Calculated properties

HSE06 ΔSCF on r²SCAN geometries run on amorphous In-Ga oxide (In:Ga = 1:2), O atom (neighbours Ga at 1.85 Å (which has 4 O), Ga at 1.87 Å (4 O), Ga at 1.91 Å (4 O); 2.35 Å from the defect) at an O vacancy (charge +2; the missing O was bonded to 4 Ga; nearest metals Ga at 2.1 Å, Ga at 2.1 Å, Ga at 2.1 Å, Ga at 2.2 Å and Ga at 3.3 Å) (remark: not checked against measurements; a learned potential made the glass; without the cell's charged background, about 0.2 eV higher per unit of positive charge) finished: core-electron binding energy shift ΔCEBE of O 1s from the O mean in the defect-free film = 1.15 eV
PBEsol run on Ge diffusion along the Σ7(321)[1̄11] STGB in fcc Al (remark: the same calculation in r2SCAN missed its lab check) finished: diffusion barrier of the Ge_AlV_Al pair along [1̄11] = 0.53 eV, diffusion barrier of the Ge_AlV_Al pair along [14̄5] = 0.53 eV, diffusion barrier of the Ge interstitial or interstitialcy along [1̄11] = 0.86 eV, diffusion barrier of the Ge interstitial or interstitialcy along [14̄5] = 0.86 eV